Calculated properties

With ωB97M-V/C-PCM//B3LYP-D4, we obtain for NH3-mediated hydrolytic Ge–Ge scission of Ge(OH)3-GeH3, a cluster model for germanium, in water (microsolvated by 3 extra waters, 1 mol/L etchant, associative route) (remark: this method missed its lab check; the change with temperature is unreliable; ωB97M-V's barriers for Ge and SiGe are far above those from measured etch rates) a log10 k (Eyring, per bond, k in s⁻¹, 80 °C, 1 M etchant) of -4.0. With PBE0-D3(BJ)/SMD//B3LYP-D4, we obtain for the reaction in water in which HO2⁻ retains its O–O bond while cleaving the Si–O bond of a SiF3-OSi(OH)3 cluster used to model SiO2 (microsolvated by 3 extra waters, 1 mol/L etchant, associative route) (remark: this method missed its lab check; the change with temperature is unreliable) a log10 k (Eyring, per bond, k in s⁻¹, 80 °C, 1 M etchant) of 5.4. Calculations on acid hydrolysis of the Si–O bond in the low-k organosilicate cluster model Si(CH3)2(OH)-OH by aqueous H3O⁺ (microsolvated by 3 extra waters, 1 mol/L etchant, associative route) with DLPNO-CCSD(T)/CBS//B3LYP-D4 plus ωB97M-V/SMD solvation (remark: this method missed its lab check; the change with temperature is unreliable; probably too high, as the hydronium must stay beside the bond) yield a log10 k (Eyring, per bond, k in s⁻¹, 80 °C, 1 M etchant) of -0.5 and a log10 k (Eyring, per bond, k in s⁻¹, 160 °C, 1 M etchant) of 0.2. With ωB97M-V/C-PCM//B3LYP-D4, we obtain for the aqueous cleavage of the Si-O bond of Si(OSiH3)2(O⁻)-OSiH3 (a cluster model of SiO2 in an alkali) by HF (3 further explicit waters, etchant at 1 mol/L, associative path) (remark: this method missed its lab check; the change with temperature is unreliable) a log10 k (Eyring, per bond, k in s⁻¹, 80 °C, 1 M etchant) of 6.2. With DLPNO-CCSD(T)/CBS//B3LYP-D4 plus ωB97M-V/SMD solvation, we obtain for HF-induced Si–Cl bond rupture in SiH3-Cl in aqueous media (microsolvated by 3 extra waters, 1 mol/L etchant, associative route) (remark: this method missed its lab check; the change with temperature is unreliable) a log10 k (Eyring, per bond, k in s⁻¹, 80 °C, 1 M etchant) of 6.5. With PBE0-D3(BJ)/SMD//B3LYP-D4, we obtain for the aqueous cleavage of the Zr-N bond of Zr(OH)3-NH2 (a cluster model of the oxidised surface of a nitride of Zr) by HCl (3 further explicit waters, etchant at 1 mol/L, its parts already together, a path on which the metal first binds the new group) (remark: this method missed its lab check; the change with temperature is unreliable; the metal has fewer neighbors than in many solids, so may react far more easily than its film; the metal may hold too few waters; ωB97M-V's barriers on metals are below measured ones) a log10 of the per-bond transition state theory rate in s⁻¹ at 80 °C with 1 M preformed etchant complex of 4.5. With PBE0-D3(BJ)/SMD//B3LYP-D4, we obtain for the aqueous cleavage of the Si-H bond of Si-H on the dimer of a nine-atom cage cut from Si(100) and capped with H (a cluster model of silicon) by F⁻ (microsolvated by 3 extra waters, 1 mol/L etchant, associative route) (remark: this method missed its lab check; the change with temperature is unreliable) a log10 k (Eyring, per bond, k in s⁻¹, 80 °C, 1 M etchant) of -8.0. Calculations on the cleavage of the Ge–O bond by HF in water for the Ge(OH)3-OGe(OH)3 cluster model of GeO2 (no added explicit waters, c(etchant) = 1 mol dm⁻³, via an associative pathway) with PBE0-D3(BJ)/SMD//B3LYP-D4 (remark: this method missed its lab check; the change with temperature is unreliable) yield a log10 k (Eyring, per bond, k in s⁻¹, 80 °C, 1 M etchant) of 3.1. Calculations on the aqueous cleavage of the Mo-N bond of MoO2(OH)-NHMoO2OH (a cluster model of the oxidised surface of a nitride of Mo) by F⁻ (3 further explicit waters, etchant at 1 mol/L, a path on which the metal first binds the new group) with PBE0-D3(BJ)/SMD//B3LYP-D4 (remark: this method missed its lab check; the change with temperature is unreliable; the metal has fewer neighbors than in many solids, so may react far more easily than its film; the metal may hold too few waters; ωB97M-V's barriers on metals are below measured ones; forms with a further bridge, which can be much lower, were left out) yield a log10 k (Eyring, per bond, k in s⁻¹, 80 °C, 1 M etchant) of 11.5. Calculations on the hydrolysis of the Si–Cl bond in Si(SiH3)3–Cl (a cluster model of halogen-etched silicon) in aqueous solution (in water alone, 1 additional explicit solvent water, direct route with no adduct) with PBE0-D3(BJ)/SMD//B3LYP-D4 (remark: this method missed its lab check; the change with temperature is unreliable; rough, as its top isn't a saddle; a lower path may exist) yield a log10(k_Eyring/s⁻¹) per bond at 80 °C in pure water of -1.3 and a log10(k_Eyring/s⁻¹) per bond at 160 °C in pure water of 0.0. Calculations on the reaction in which OH⁻, accompanied by N(CH3)4⁺, splits the Si–N bond of the silicon nitride model fragment Si(OH)3-NHSi(OH)3 in an aqueous medium (3 additional explicit water molecules, 1 M preassociated etchant, associative pathway) with r²SCAN-D4/SMD//B3LYP-D4 (remark: this method missed its lab check; the change with temperature is unreliable; ωB97M-V's Si-N barriers are far below those from measured etch rates) yield a log10 of the per-bond transition state theory rate in s⁻¹ at 80 °C with 1 M preformed etchant complex of 5.4. Calculations on Si-N bond scission by aqueous HF in Si(NH2)3-NH2 (a model cluster for Si3N4) (microsolvated by 6 extra waters, 1 mol/L etchant, associative route) with ωB97M-V/C-PCM//B3LYP-D4 (remark: this method missed its lab check; the change with temperature is unreliable; ωB97M-V's Si-N barriers are far below those from measured etch rates) yield a log10 k (Eyring, per bond, k in s⁻¹, 80 °C, 1 M etchant) of 6.6. With r²SCAN-D4/SMD//B3LYP-D4, we obtain for the aqueous cleavage of the Si-H bond of SiH2(NH2)-H (a cluster model of hydrogen-rich nitride or polysilazane) by water (associative pathway in pure water, 3 extra explicit H2O) (remark: this method missed its lab check; the change with temperature is unreliable; probably overstates the barrier, as another protonated group would leave first) a log10(k_Eyring/s⁻¹) per bond at 80 °C in pure water of 1.0 and a log10(k_Eyring/s⁻¹) per bond at 160 °C in pure water of 2.9. Calculations on the cleavage of the Si–O bond by HF in water for the Si(OH)2F-OSiH3 cluster model of SiO2 (microsolvated by 4 extra waters, 1 mol/L etchant, associative route) with ωB97M-V/C-PCM//B3LYP-D4 (remark: this method missed its lab check; the change with temperature is unreliable) yield a log10 k (Eyring, per bond, k in s⁻¹, 80 °C, 1 M etchant) of 3.9. Calculations on the aqueous cleavage of the Si-N bond of SiF3-N(CH3)SiH3 (a cluster model of SiCN) by HF (3 further explicit waters, etchant at 1 mol/L, associative path) with LC-ωPBE-D3(BJ)/SMD//B3LYP-D4 (remark: this method missed its lab check; the change with temperature is unreliable; ωB97M-V's Si-N barriers are far below those from measured etch rates) yield a log10 k (Eyring, per bond, k in s⁻¹, 80 °C, 1 M etchant) of 5.6. With DLPNO-CCSD(T)/CBS//B3LYP-D4 plus ωB97M-V/SMD solvation, we obtain for Si–C bond cleavage by aqueous NH2O⁻ in the low-k organosilicate cluster model Si(OH)2F-CH3 (microsolvated by 3 extra waters, 1 mol/L etchant, associative route) (remark: this method missed its lab check; the change with temperature is unreliable; B3LYP-D4 and ωB97M-V disagree, so the saddle may be misplaced) a log10 k (Eyring, per bond, k in s⁻¹, 80 °C, 1 M etchant) of -10.2. With LC-ωPBE-D3(BJ)/SMD//B3LYP-D4, we obtain for the aqueous cleavage of the B-O bond of BF2-OSi(OH)3 (a cluster model of borosilicate glass) by HO2⁻ (keeping its O-O bond) (microsolvated by 3 extra waters, 1 mol/L etchant, associative route) (remark: this method missed its lab check; the change with temperature is unreliable; rough, as its top isn't a saddle) a log10 k (Eyring, per bond, k in s⁻¹, 80 °C, 1 M etchant) of -4.2. Calculations on the wet chemical oxidation of the Si-Si bond in silicon (cluster model Si(SiH3)(OH)2-SiH3) by aqueous HO2⁻ (no additional explicit water molecules, 1 M etchant, stepwise oxidation) with LC-ωPBE-D3(BJ)/SMD//B3LYP-D4 (remark: this method missed its lab check; the change with temperature is unreliable; with so few waters the barrier may be far off) yield a log10 k (Eyring, per bond, k in s⁻¹, 80 °C, 1 M etchant) of 8.2. With PBE0-D3(BJ)/SMD//B3LYP-D4, we obtain for the Si-O bond-breaking step in the aqueous etch of Si(CH3)2(OH)-OSiH3 (low-k organosilicate glass cluster model) by two HF (3 additional explicit water molecules, 1 M preassociated etchant, associative pathway) (remark: this method missed its lab check; the change with temperature is unreliable) a log10 of the per-bond transition state theory rate in s⁻¹ at 80 °C with 1 M preformed etchant complex of -0.6. With ωB97M-V/C-PCM//B3LYP-D4, we obtain for the wet chemical oxidation of the Si-Si bond in silicon (cluster model SiH(SiH3)2-SiH3) by aqueous HO2⁻ (multistep oxidation in 1 M etchant with 6 extra explicit solvent waters) (remark: this method missed its lab check; the change with temperature is unreliable) a log10 k (Eyring, per bond, k in s⁻¹, 80 °C, 1 M etchant) of 3.2. Calculations on the aqueous oxidation of the Si-H bond of Si-H at a corner of a ten-atom cage cut from silicon and capped with H, as on a (111) face (a cluster model of silicon) by H2O2 with F⁻ (extra explicit H2O: 3, etchant: 1 M and preassociated, oxidation: multistep) with PBE0-D3(BJ)/SMD//B3LYP-D4 (remark: this method missed its lab check; the change with temperature is unreliable) yield a log10 of the per-bond transition state theory rate in s⁻¹ at 80 °C with 1 M preformed etchant complex of -5.6. Calculations on the wet-etch step in which aqueous OH⁻ breaks the Si-Ge bond of the SiGe cluster model Si(OH)F2-GeH3 (microsolvated by 3 extra waters, 1 mol/L etchant, associative route) with LC-ωPBE-D3(BJ)/SMD//B3LYP-D4 (remark: this method missed its lab check; the change with temperature is unreliable; ωB97M-V's barriers for Ge and SiGe are far above those from measured etch rates) yield a log10 k (Eyring, per bond, k in s⁻¹, 80 °C, 1 M etchant) of 5.6. Calculations on aqueous Ge–Ge hydrolysis of the germanium model cluster Ge(GeH3)(OH)2–GeH3 (+2 explicit H2O, pure H2O, direct, no adduct) with PBE0-D3(BJ)/SMD//B3LYP-D4 (remark: this method missed its lab check; the change with temperature is unreliable; ωB97M-V's barriers for Ge and SiGe are far above those from measured etch rates) yield a log10(k_Eyring/s⁻¹) per bond at 80 °C in pure water of -9.6 and a log10(k_Eyring/s⁻¹) per bond at 160 °C in pure water of -7.2. With ωB97M-V/C-PCM//B3LYP-D4, we obtain for aqueous-phase H2SO5 oxidation of the Si-H bond in SiH3-H (3 extra explicit H2O, preassociated etchant at 1 mol/L, concerted oxidation) (remark: this method missed its lab check; the change with temperature is unreliable; B3LYP-D4 and ωB97M-V disagree, so the saddle may be misplaced; probably too high, as this functional overestimates saddles with a long O-O bond) a log10 of the per-bond transition state theory rate in s⁻¹ at 80 °C with 1 M preformed etchant complex of -11.9 and a log10 of the per-bond transition state theory rate in s⁻¹ at 130 °C with 1 M preformed etchant complex of -9.6. Calculations on the silicon nitride wet-etch step in which aqueous F⁻ with NH4⁺ breaks the Si-N bond of the model cluster Si(NH2)3-N(SiH3)2 (3 additional explicit water molecules, 1 M preassociated etchant, associative pathway) with r²SCAN-D4/SMD//B3LYP-D4 (remark: this method missed its lab check; probably overstates the barrier, as another protonated group would leave first; ωB97M-V's Si-N barriers are far below those from measured etch rates) yield a log10 of the per-bond transition state theory rate in s⁻¹ at 25 °C with 1 M preformed etchant complex of 1.3.